Simulation summary

At the HSE06 level, scandium-doped wurtzite AlN (12.5% of cation sites) (stress-free, Al42Sc6N48 SQS supercell, one configuration, monodomain) shows a piezoelectric constant d33 of 8.8 pm/V, a piezoelectric constant d31 of -3.4 pm/V, a piezoelectric constant d15 of -2.6 pm/V and a piezoelectric constant d33,f of a clamped film (along c) of 6.09 pm/V.
According to GGA-PBEsol, La–Al co-doped polar o-phase HfO2 (Pca2_1) with La on 6.25% and Al on 6.25% of cation sites, compensated by vacancies on 3.12% of O sites (zero stress, single Hf28La2Al2O62 SQS, single domain, axis 1 ∥ long axis, axis 3 ∥ P (fluorite reference)) (remark: not checked against measurements; the polar phase is strongly distorted) has a piezoelectric constant d33 of -2.5 pm/V, a piezoelectric constant d31 of -1.5 pm/V, a piezoelectric constant d32 of -4.0 pm/V, a piezoelectric constant d15 of -3.3 pm/V, a piezoelectric constant d24 of 11.9 pm/V and a piezoelectric constant d33,f of a clamped film (along c) of -4.22 pm/V.
At the r2SCAN+rVV10 level, wurtzite ZnO with In on 12.5% of the cation sites and compensating vacancies on 6.25% of the cation sites (stress-free, one quasi-random Zn39In6O48 cell, single domain) (remark: this method missed its lab check) shows a piezoelectric constant d33 of 19.4 pm/V, a piezoelectric constant d31 of -7.9 pm/V, a piezoelectric constant d15 of -12.3 pm/V and a piezoelectric constant d33,f of a clamped film (along c) of 10.04 pm/V.
At the GGA-PBEsol level, lanthanum-doped wurtzite AlN (33.3% of cation sites) (stress-free, Al32La16N48 SQS supercell, one configuration, monodomain) (remark: the same calculation in r2SCAN+rVV10 missed its lab check) shows a piezoelectric constant d33 of 12.1 pm/V, a piezoelectric constant d31 of -7.1 pm/V, a piezoelectric constant d15 of -21.5 pm/V and a piezoelectric constant d33,f of a clamped film (along c) of 5.76 pm/V.